Q: What does HSE give for AlO₂H [Fdd2]?
A: The magnetic moment is 0.00 μB/atom.

Task: estimate the r2SCAN+rVV10 result for AgSbBr₄ [I4̄m2].
Answer: magnetic moment 0.00 μB/atom

Q: What does r²SCAN give for NiW₃B₃H [Cmcm]?
A: The magnetic moment is 0.00 μB/atom.

Q: What does GGA-PBE give for Al₄Ni₃Y₂Si₆ [I4/mmm]?
A: The magnetic moment is 0.00 μB/atom.

Task: estimate the r²SCAN result for LiPtAs [P213].
Answer: magnetic moment 0.00 μB/atom

Q: What does r²SCAN give for ScTi3S6 [P1] (remark: the magnetic order is undecided)?
A: The magnetic moment is 0.00 μB/atom.

Task: estimate the r²SCAN result for NaV2F6 [P4/nbm].
Answer: magnetic moment 0.56 μB/atom

Task: estimate the r²SCAN result for chalcopyrite InAuS₂.
Answer: magnetic moment 0.00 μB/atom

Q: What does GGA-PBE give for AlB2-type Ga₂Ba [P6/mmm]?
A: The magnetic moment is 0.00 μB/atom.

Task: estimate the r2SCAN+rVV10 result for Mg₃Gd [Fm3̄m].
Answer: magnetic moment 0.00 μB/atom

Task: estimate the r²SCAN result for FeLa₂BaS₅ [I4/mcm].
Answer: magnetic moment 0.00 μB/atom

Q: What does r²SCAN give for NaFe3O2N2 [P21]?
A: The magnetic moment is 0.00 μB/atom.

Q: What does r2SCAN+rVV10 give for PtBTe₃ [R3̄]?
A: The magnetic moment is 0.00 μB/atom.

Task: estimate the r²SCAN result for Nb₇O₈ [Cmmm].
Answer: magnetic moment 0.00 μB/atom

Task: estimate the r2SCAN+U result for LiGeSbO₄ [P1].
Answer: magnetic moment 0.00 μB/atom

Q: What does r²SCAN give for NiMnSi [F4̄3m]?
A: The magnetic moment is 1.05 μB/atom.
Measurements on NiMnSi (Pnma) find a saturation moment per atom of 0.773 μB (300 K, at 20 kOe).

Task: estimate the GGA-PBE result for RuTa₃B₄ [Immm].
Answer: magnetic moment 0.00 μB/atom

Task: estimate the HSE result for PbFCl-type LaSeF.
Answer: magnetic moment 0.00 μB/atom

Q: What does r²SCAN give for RhK₃O₄ [I4̄2m]?
A: The magnetic moment is 0.50 μB/atom.

Task: estimate the r2SCAN+U result for inverse trirutile WCr₂O₆ [P4₂/mnm].
Answer: magnetic moment 0.00 μB/atom

Task: estimate the r²SCAN result for V₂Tl₈O₉ [R3̄m].
Answer: magnetic moment 0.00 μB/atom

Task: estimate the r²SCAN result for LaVO3 [Imma].
Answer: magnetic moment 0.00 μB/atom

Task: estimate the r2SCAN+rVV10 result for FeSr₃BaO₅ [Pmmm].
Answer: magnetic moment 0.00 μB/atom

Task: estimate the r²SCAN result for HoCaNaH₆ [P6̄] (remark: 4f moments left out).
Answer: magnetic moment 0.00 μB/atom

Q: What does r2SCAN+U give for MnZnK₂F₆ [P4/mmm] (remark: the magnetic order is undecided)?
A: The magnetic moment is 0.00 μB/atom.

Q: What does r²SCAN give for OsRh₂Na₅O₈ [C2/m]?
A: The magnetic moment is 0.00 μB/atom.

Q: What does GGA-PBE give for Hg2CdF4 [R-3m]?
A: The magnetic moment is 0.00 μB/atom.

Task: estimate the r²SCAN result for Y₂CeO₅ [Cm].
Answer: magnetic moment 0.00 μB/atom

Q: What does r²SCAN give for InAgTe₂ [Fm3̄m]?
A: The magnetic moment is 0.00 μB/atom.

Task: estimate the r2SCAN+rVV10 result for Sr₄OCl₆ [P6₃mc].
Answer: magnetic moment 0.00 μB/atom

Q: What does HSEsol give for Cu₂RbP [Fd3̄m]?
A: The magnetic moment is 0.00 μB/atom.

Q: What does r²SCAN give for WRe2C [P3m1]?
A: The magnetic moment is 0.00 μB/atom.